Computed values

crystal & case & functional & result \\
\hline
CH2NCH adsorbed on Ni/Si-terminated NiSi(010) (axes b < a < c) & - & rev-vdW-DF2 & nearest-neighbour C_ads–Si_surf distance 1.90 angstrom; nearest-neighbour C_ads–Ni_surf distance 2.18 angstrom; nearest-neighbour N_ads–Si_surf distance 1.81 angstrom; C-H bond length of the adsorbed species 1.10 angstrom; maximum C–N bond distance in the adsorbate 1.46 angstrom \\
CH3CCH2 adsorbed on the (110) facet of tetragonal-phase MoSi2 terminated by molybdenum and silicon & - & rev-vdW-DF2 & nearest-neighbour C_ads–Si_surf distance 1.87 angstrom; nearest-neighbour C_ads–Mo_surf distance 2.31 angstrom; nearest-neighbour H_ads–Mo_surf distance 2.00 angstrom; maximum C–H bond distance in the adsorbate 1.19 angstrom; longest intra-adsorbate C-C bond length 1.50 angstrom \\
C2(ads) on Mo3Si(110) with Si termination & - & rev-vdW-DF2 & nearest-neighbour C_ads–Si_surf distance 1.81 angstrom; nearest-neighbour C_ads–Mo_surf distance 2.19 angstrom; d(C–C) in the adsorbate 1.34 angstrom \\
adsorbed C2H4 on Co/Si-terminated CoSi2(110) & - & rev-vdW-DF2 & nearest-neighbour C_ads–Si_surf distance 1.92 angstrom; C-H bond length of the adsorbed species 1.10 angstrom; d(C–C) in the adsorbate 1.53 angstrom \\
CHNH on Si-terminated C54-TiSi2(111) & - & rev-vdW-DF2 & nearest-neighbour C_ads–Si_surf distance 1.81 angstrom; nearest-neighbour C_ads–Ti_surf distance 2.33 angstrom; nearest-neighbour N_ads–Si_surf distance 1.83 angstrom; nearest-neighbour N_ads–Ti_surf distance 2.27 angstrom; C-H bond length of the adsorbed species 1.09 angstrom; C-N bond length of the adsorbed species 1.40 angstrom \\
EtCpH adsorbed on Si-terminated NiSi2(111) & EtCpH: 1-ethylcyclopentadiene & rev-vdW-DF2 & nearest-neighbour C_ads–Si_surf distance 2.01 angstrom; longest intra-adsorbate C-C bond length 1.55 angstrom \\
CCC adsorbed on Si-terminated ZrSi2(021) (axes c < a < b) & - & rev-vdW-DF2 & nearest-neighbour C_ads–Si_surf distance 1.79 angstrom; nearest-neighbour C_ads–Zr_surf distance 2.35 angstrom; longest intra-adsorbate C-C bond length 1.33 angstrom \\
CH3CCH/PtSi(011), Si-terminated, axes b < a < c & - & rev-vdW-DF2 & nearest-neighbour C_ads–Si_surf distance 1.90 angstrom; C-H bond length of the adsorbed species 1.10 angstrom; longest intra-adsorbate C-C bond length 1.50 angstrom \\
CH3C(CH3)NCCH adsorbed on Co/Si-terminated CoSi(100) & - & rev-vdW-DF2 & nearest-neighbour C_ads–Si_surf distance 1.89 angstrom; nearest-neighbour C_ads–Co_surf distance 1.97 angstrom; nearest-neighbour N_ads–Si_surf distance 1.92 angstrom; longest intra-adsorbate C-C bond length 1.49 angstrom; maximum C–N bond distance in the adsorbate 1.43 angstrom \\
CH3NHCH* on the Si-terminated RhSi(011) surface (MnP structure type, axes b < a < c) & - & rev-vdW-DF2 & nearest-neighbour C_ads–Si_surf distance 1.87 angstrom; C-H bond length of the adsorbed species 1.10 angstrom; maximum C–N bond distance in the adsorbate 1.45 angstrom; N-H bond length of the adsorbed species 1.03 angstrom \\